Simulation summary

MnIrO4 in Cmmm
functional: r²SCAN+U
volume: 10.2 Å³ per atom

Ba3YInSb4 in Pnma
functional: PET-MAD, harmonic, on a structure that the potential relaxed and DFT didn't
lowest optical phonon at Γ (negative if imaginary) by a learned potential: 25 cm⁻¹
highest phonon at Γ without the LO shift by a learned potential: 183 cm⁻¹
lowest phonon among the waves that double the cell (negative if imaginary) by a learned potential: 14 cm⁻¹
most imaginary phonon (negative, or 0 if there is none) by a learned potential: 0 cm⁻¹
top of the phonon spectrum by a learned potential: 183 cm⁻¹
mean phonon frequency by a learned potential: 94 cm⁻¹

Zr2Nb6Mn9Si2 in P-6m2, no spin
functional: r2SCAN
formation energy: -0.06 eV per atom

MgB2O4 in C222
functional: HSE06
calculated least direct gap: 7.97 eV

VOBr in Pmmn
functional: r²SCAN+rVV10
shear modulus: 27 GPa
Young's modulus: 68 GPa

Ga3P4 in Cm
functional: r²SCAN+rVV10
volume: 19.8 Å³ per atom

ZrVTe4 in P-1
functional: r²SCAN+rVV10
remark: the magnetic order is undecided
largest atomic moment: 1.80 μB
magnetisation: 0.10 T
size of the spin polarisation at Fermi level: 33 %
lead of parallel spins over the best other order: -1 meV per magnetic atom

Ba2FeCrO5 in P63/mmc
functional: r²SCAN+U
density: 5.53 g/cm³
energy above competing phases: 25 meV/atom

Chevrel-phase CoMo6Se8
functional: r2SCAN
largest atomic moment: 2.28 μB
magnetisation: 0.00 T
size of the spin polarisation at Fermi level: 0.00 %
lead of parallel spins over the best other order: -14 meV per magnetic atom

BeZrSiO5 in P21/c
functional: DD-r²SCANH with spin-orbit coupling
calculated band gap: 6.98 eV

Ti4NiBe3 in Im-3m
functional: r2SCAN
shear modulus: 75.1 GPa
Young's modulus: 191 GPa

Ti2Nb7MoTe16 in P-6m2, double counting: fixed, bands: r2scan, kelvin: 600
functional: r²SCAN+DMFT at 600 K with a fixed double counting, paramagnetic
paramagnet's gap by DMFT: 0.0 eV
paramagnet's largest lasting local moment along one axis by DMFT: 0.96 μB
largest instantaneous local moment along one axis by DMFT: 1.79 μB